Computed values

According to rev-vdW-DF2//r²SCAN+rVV10, the reaction Ru(tmm)(CO)3 → C7H5O3Ru* + H* (by C-H scission; Ru(tmm)(CO)3 = tricarbonyl(trimethylenemethane)ruthenium) at a full inhibitor layer of (dimethylamino)dimethyl(octyl)silane (bound by SiMe2(nOct)(NMe2) → SiC12H28N* + ½ H2; 1.9 per nm²), less one molecule per cell, on bare Ru(0001) (1.57 nm² cell) (remark: not checked against measurements; the reference layer relaxed to a lower form) has a reaction energy (from the separated reactants to the adsorbed products) of -1.15 eV.